When cubic Pb2AlTaO6 (lead aluminum tantalum oxide) in Fm-3m, #225 (-3% isotropic strain within the (001) plane) is calculated with OFR2, the calculated bandgap energy is 2.49 eV. When trigonal NbTiCN in P-3m1, #164 is calculated with revTPSS, the calculated bandgap energy is 0.00 eV. We ran DSH on tetragonal AgNa2AsSe4 in I-4, #82 (keeping the Na2AgAsS4 lattice) and found that its calculated bandgap energy is 1.65 eV. When GaBNAs in P-6m2 (-3% biaxial strain in the (0001) plane) is calculated with LC-ωPBE, the calculated bandgap energy is 4.05 eV. When monoclinic Mg5CdO6 (magnesium cadmium oxide) in P2/m, #10 is calculated with HSE06, the calculated bandgap energy is 4.53 eV. We ran HSE06 on LaPtGa2Al in Imm2 and found that its calculated bandgap energy is 0.00 eV. We ran HSE06 on tetragonal Al4NPAs2 in P-42m, #111 and found that its calculated bandgap energy is 0.60 eV. When triclinic ordered Al0.25In0.75P0.5As0.25Sb0.25 in P1, #1 (uniaxial strain ε = +2% along [010]) is calculated with HSE06, the calculated bandgap energy is 1.12 eV. We ran HSE06 on AuBiOSe in Cmme and found that its calculated bandgap energy is 0.30 eV. We ran HSE06 on orthorhombic Au2Zn intermetallic in Cmc2_1, #36 and found that its calculated bandgap energy is 0.00 eV. We ran HSE06 on tetragonal ZrVW2 intermetallic in P4/mmm, #123 (keeping the NbVW2 lattice) and found that its calculated bandgap energy is 0.00 eV. We ran LDA on rhombohedral ordered Zn0.75Cd0.25 in R-3m, #166 (keeping the Zn3In lattice) and found that its calculated bandgap energy is 0.00 eV. We ran HSE06 on orthorhombic BaScAgSe3 (barium scandium silver selenide) in Cmcm, #63 and found that its calculated bandgap energy is 1.72 eV. When tetragonal BaCuAlSi2 (barium copper aluminum silicide) in I-4m2, #119 (uniaxial strain ε = -0.8% along [001]) is calculated with N12-SX, the calculated bandgap energy is 0.00 eV. When Cs2LiAlCl6 in Fm-3m (at 0.5 GPa) is calculated with HSE06, the calculated bandgap energy is 5.34 eV. When tetragonal ErZrTi2P2 (erbium zirconium titanium phosphide) in I4mm, #107 is calculated with HSE06, the calculated bandgap energy is 0.00 eV. We ran TASK on InNbO4 in P2/c (+4.5% shear strain between [100] and [010]) and found that its calculated bandgap energy is 4.40 eV. We ran B3LYP on rhombohedral KLi2Sb (potassium lithium antimonide) in R3m, #160 and found that its calculated bandgap energy is 1.44 eV. When Ga2SnTe in I-42d is calculated with HSEsol+SOC, the calculated bandgap energy is 0.52 eV. When orthorhombic RbBeCl3 (rubidium beryllium chloride) in Cmc2_1, #36 (under uniaxial strain of +2.4% in the [001] direction, other dimensions fixed) is calculated with HISS, the calculated bandgap energy is 7.34 eV. We ran sX-LDA on monoclinic LiHgBr3 (lithium mercury bromide) in C2/m, #12 (-0.5% isotropic strain within the (001) plane) and found that its calculated bandgap energy is 2.72 eV. When orthorhombic PdAg intermetallic in Pmmn, #59 is calculated with r2SCAN, the calculated bandgap energy is 0.00 eV. We ran r2SCAN on cubic Nb2MoIr intermetallic in Fm-3m, #225 and found that its calculated bandgap energy is 0.00 eV. When K2AsF5 in I4mm is calculated with DD-PBE0, the calculated bandgap energy is 9.40 eV.